DFT results

* solid La(C12H24N3)3 (C12H24N3 has SMILES CC(C)N=C([N-]C(C)C)N1CCCCC1), molecular crystal, space group P-1, 2 formula units per primitive cell, hypothetical packing copied from the Ce analogue: rev-vdW-DF2 density 1.236 g/cm³
* cation–anion co-doped tetragonal ZrO2 (P42/nmc) with Y on 6.25% of cation sites and Cl on 3.12% of anion sites, stress-free, one quasi-random Zr30Y2O62Cl2 cell: r²SCAN+rVV10 (remark: the tetragonal cell is distorted, and is tetragonal only on average) density 5.914 g/cm³, effective polar phonon frequency 178 cm-1
* solid Fe(C5Me5)(C4H4N) (C4H4N has SMILES c1cc[n-]c1), molecular crystal, space group P21/c, 4 formula units per primitive cell, an ordered model of a disordered crystal: rev-vdW-DF2 density 1.419 g/cm³, lattice constant along the unique axis 13.265 Å, lowest optical phonon wavenumber at Γ 28 cm-1
* cation–anion co-doped tetragonal ZrO2 (P42/nmc) with V on 6.25% of cation sites and N on 3.12% of anion sites, stress-free, one quasi-random Zr30V2O62N2 cell: r²SCAN+rVV10 density 5.961 g/cm³, effective polar phonon frequency 224 cm-1
* solid Fe(C11H16N)2 (C11H16N has SMILES c1cc[c-](CN2CCCCC2)c1), molecular crystal, space group P21/c, 2 formula units per primitive cell: rev-vdW-DF2 density 1.327 g/cm³, lattice constant along the unique axis 11.317 Å, lowest optical phonon wavenumber at Γ 29 cm-1
* monoclinic (P21/c) Hf0.5Zr0.5O2 with Sr on 6.25% of the cation sites and Ta on 12.5% of the cation sites, stress-free, one quasi-random Hf13Zr13Ta4Sr2O64 cell: r²SCAN+rVV10 density 8.080 g/cm³, effective polar phonon frequency 333 cm-1
* solid Al2(CH2SiMe3)4(OiPr)2 (CH2SiMe3 has SMILES C[Si](C)(C)[CH2-]), molecular crystal, space group P-1, 2 formula units per primitive cell, hypothetical packing copied from the In analogue: rev-vdW-DF2 density 1.042 g/cm³
* solid C9H19BN2 (SMILES [BH3-]c1n(C(C)C)cc[n+]1C(C)C), molecular crystal, space group P21/c, 4 formula units per primitive cell: rev-vdW-DF2 density 1.039 g/cm³, lattice constant along the unique axis 10.807 Å, lowest optical phonon wavenumber at Γ 22 cm-1
* Zr2Si (space group I4/mcm), disorder due to antisite defects, long-range order parameter 0.74, where 1 is ordered and 0 random: PBEsol density 6.07 g/cm³, volume change from the perfect crystal with as many sites (uncertain by 0.5 points or more) 1.6 %
* W (space group Im-3m), randomly distributed substitutional Rh on W sites, 3.0 per 100 lattice sites: PBEsol density 19.5 g/cm³, volume change from the perfect crystal with as many sites (uncertain by 0.5 points or more) -0.3 %
* solid Os(C14H20Si2) (C14H20Si2 has SMILES C[Si](C)(c1ccc[cH-]1)[Si](C)(C)[c-]1cccc1), molecular crystal, space group P21/c, 4 formula units per primitive cell: rev-vdW-DF2 density 2.026 g/cm³, lattice constant along the unique axis 8.375 Å
* solid Fe2(acac)3(hfac)2, molecular crystal, space group P-1, 2 formula units per primitive cell, an ordered model of a disordered crystal: rev-vdW-DF2 density 1.710 g/cm³